Computed values

crystal	space group	theory	enthalpy of formation [eV per atom]
Ni7PtMnFe3	Pmmm	HSE06	-0.31